Computed values

Calculations on an O atom (bonded to 1 C at 1.47 Å and 1 Si at 1.67 Å with an angle of 120°; 0.6 Å into the amorphous SiO2 from the interface at the C face (000-1) of 4H-SiC) in a stack of SiO₂ on 4H-SiC(0001) and (000-1) (model 4) with HSE06 ΔSCF (remark: atoms' shifts narrowly missed their lab check; one small model of the interface) yield a core-level O 1s binding-energy shift (relative to the mean line inside the amorphous SiO2) of -0.55 eV.
With HSE06, we obtain for silicon-site gallium (Ga_Si) in beta-Si₃N₄ (remark: not checked against measurements) a highest stable charge of 0.00 e and a lowest stable charge of -1 e.
Calculations on the reaction N(g) → N(surface) on Mo(110) + 3.6 N/nm² (adsorbed on the bare surface) (A = 0.84 nm² per surface cell) with r2SCAN+rVV10 (remark: this method missed its lab check) yield a mean reaction energy (from zero up to this coverage) of -6.85 eV.
With r²SCAN, we obtain for an In atom (neighbours O at 2.05, 2.06, 2.15 and 2.26 Å; H at 1.87 Å; nearest metal Ga at 3.10 Å; 1.87 Å from the defect) at an O vacancy holding two H (charge +1; as two H on metals; the missing O was bonded to 2 In, 1 Ga and 1 Zn; nearest metals In at 2.1 Å, Zn at 2.2 Å, Ga at 2.3 Å, In at 2.7 Å and Zn at 3.1 Å) in amorphous InGaZnO₄ (remark: a learned potential made the glass; the structure isn't a minimum in HSE06; this method's Ga and In couplings were 30 to 70% too small in two measured radicals; the isotropic part lacks core polarization; this form is never the stable one in HSE06) an isotropic ¹¹⁵In hyperfine coupling of 79.7 MHz, a principal ¹¹⁵In hyperfine value (smallest in size) of 73.4 MHz, a principal ¹¹⁵In hyperfine value (middle in size) of 73.8 MHz and a principal ¹¹⁵In hyperfine value (largest in size) of 91.9 MHz.